- reduced-density amorphous InGaZnO₄ (ρ = 4.75 g cm⁻³), O atom (bonded to 2 Ga and 1 Zn; 2.84 Å from the defect) at an O vacancy holding two H (charge +2; as one H on metal and a hydroxyl; the missing O was bonded to 2 In and 1 Ga; nearest metals Ga at 1.7 Å, In at 2.0 Å, In at 2.4 Å, Ga at 3.3 Å and Zn at 3.8 Å): DFT-r2SCAN (remark: such values missed their lab check; a learned potential made the glass; the sign means little, as η is near 1) C_Q(¹⁷O) -4.95 MHz, electric field gradient asymmetry parameter 0.94